First-principles data

the reaction MoO2I2* → MoO2I* + I* on Mo(110) precovered with 8.9 C per nm² (1.12 nm² cell) was studied in harmonic transition-state theory on optB88-vdW//rev-vdW-DF2 (remark: the same calculation in rev-vdW-DF2 missed its lab check on clean surfaces' barriers; the surface itself rearranges; the layer rearranges into a higher form than its reference, and a lower one may exist; it may split as it lands; the layer has a lower arrangement that the search missed; may include a further rebuilding of the surface), where its 200 °C forward rate constant, log10(k/s⁻¹) equals 10.9, its 300 °C forward rate constant, log10(k/s⁻¹) equals 11.2 and its 400 °C forward rate constant, log10(k/s⁻¹) equals 11.3.

the reaction cyclo[C(CH(CH3)2)CHCHC(CH3)(O)CHCH]* → cymene* + O* on Ru(10-11) (cymene: p-cymene) was studied in harmonic transition-state theory on optB88-vdW//rev-vdW-DF2 (remark: the same calculation in rev-vdW-DF2 missed its lab check on barriers), where its 200 °C forward rate constant, log10(k/s⁻¹) equals 9.1, its 300 °C forward rate constant, log10(k/s⁻¹) equals 9.8, its 400 °C forward rate constant, log10(k/s⁻¹) equals 10.4 and its log₁₀(k_−1/s⁻¹), reverse step, per site with θ = 1 for each reacting adsorbate, T = 300 °C equals -1.0.